DFT results

## Al8P2As3Sb3 [P3m1], Ge substituting for As (site 2 of 3), 11.1% Ge
PBE results
remark: doubtful
net magnetic moment of the simulation cell (spin only): 0.125 μ_B
largest on-site spin moment: 0.010 μ_B

## ordered Ge1.5Si1.5N4 [C2, #5], Sb substituting for Ge (site 1 of 2), 1 in 6
PBEsol results
remark: doubtful: the moment doesn't fit the electron count, so bands are partly filled on this k-mesh
net magnetic moment of the simulation cell (spin only): 0.722 μ_B
largest on-site spin moment: 0.137 μ_B

## ordered Al0.75Ga0.25N [Pm-3m, #221], C substituting for N (next to 6 Al), 1 in 16
r²SCAN results
remark: doubtful
net magnetic moment of the simulation cell (spin only): 0.344 μ_B
largest on-site spin moment: 0.069 μ_B

## ordered In0.5Ga0.5S0.5Se0.5, neutral Ga vacancy in a sheet, 36-atom cell
vdW-DF-C09 results
net magnetic moment of the simulation cell (spin only): 1 μ_B
largest on-site spin moment: 0.047 μ_B

## SnO2 [Cmmm, #65], Ga substituting for Sn (site 2 of 2), under -2.4% of biaxial strain in the (110) plane, 1 in 8
PBE results
remark: doubtful
net magnetic moment of the simulation cell (spin only): 0.185 μ_B
largest on-site spin moment: 0.041 μ_B

## ordered In0.75Ga0.25Se0.75S0.25 [P3m1, #156], Hg substituting for Ga, 1 in 4
LDA results
remark: doubtful
net magnetic moment of the simulation cell (spin only): 0.000 μ_B
largest on-site spin moment: 0.000 μ_B

## ordered Ga0.5Al0.5N [P3m1, #156], Pb substituting for Ga (site 1 of 2), 1 in 8
PBE results
remark: doubtful
net magnetic moment of the simulation cell (spin only): 0.125 μ_B
largest on-site spin moment: 0.026 μ_B

## α-Si3N4, neutral N vacancy (site 3 of 4), 28-atom cell
LDA results
remark: doubtful
net magnetic moment of the simulation cell (spin only): 0.500 μ_B
largest on-site spin moment: 0.153 μ_B

## ordered Sc0.6Al0.4N [R-3m, #166], neutral Sc vacancy (site 1 of 2), 40-atom cell
PBEsol results
remark: doubtful: the moment doesn't fit the electron count, so bands are partly filled on this k-mesh
net magnetic moment of the simulation cell (spin only): 1.112 μ_B
largest on-site spin moment: 0.144 μ_B

## TaVO5 [Pnma, #62], neutral vanadium vacancy, 28-atom cell
HSE06 results
net magnetic moment of the simulation cell (spin only): 3 μ_B

## HfGeO4 [Cmmm, #65], N substituting for O (next to 1 Ge and 2 Hf), 12.5% N
PBE results
net magnetic moment of the simulation cell (spin only): 1 μ_B
largest on-site spin moment: 0.508 μ_B

## Na3As-type Rb3Sb, Se substituting for Sb, 1 in 6
AM05 results
remark: doubtful
net magnetic moment of the simulation cell (spin only): 0.500 μ_B
largest on-site spin moment: 0.030 μ_B

## TiSiC2 [P63mc, #186], neutral Ti vacancy, 32-atom cell
PBE results
net magnetic moment of the simulation cell (spin only): 0.001 μ_B

## wurtzite SiC, Al substituting for Si, under -0.5% of biaxial strain in the (0001) plane, 5.56% Al
PBEsol results
remark: doubtful
net magnetic moment of the simulation cell (spin only): 0.309 μ_B
largest on-site spin moment: 0.022 μ_B

## Zn2SiO4 [I-42d, #122], neutral Si vacancy, 28-atom cell
PBEsol results
net magnetic moment of the simulation cell (spin only): 4 μ_B
largest on-site spin moment: 0.643 μ_B

## ordered Mg0.25Cd0.25Zn0.5O [Pm, #6], neutral Mg vacancy, 32-atom cell
PBEsol results
remark: doubtful: the moment doesn't fit the electron count, so bands are partly filled on this k-mesh
net magnetic moment of the simulation cell (spin only): 1.852 μ_B
largest on-site spin moment: 0.190 μ_B